Computed values

Crystal, Case, Functional, Result
gaseous Zr(CH3NCH2)(N(CH3)2)3, -, ωB97M-V//ωB97X-D3(BJ), lowest-energy spin multiplicity 2
gaseous Pt(OH)(hfac)⁻, anion of: (hexafluoroacetylacetonato)(hydroxo)platinum, ωB97M-V//ωB97X-D3(BJ), multiplicity of the most stable spin state 2